Crystal, Symmetry, Method, Formation energy [eV per atom]
Ti5MoCo4, P4/mmm, r²SCAN, -0.3